Calculations on interstitial O near the interface of amorphous Al2O3 on amorphous SiO2 (0.5 Å into the amorphous Al2O3 from interface 2, bonded to 1 O + 1 Si at charge +1, bonded to 1 Al + 1 Si at charge -2) with HSE06 (remark: one site in one model; the defect moves or rebonds away from this site; this method missed its lab check) yield a one third of the trace of the 17O hyperfine tensor A, atom with the most spin, charge state -1 of -82.2 MHz.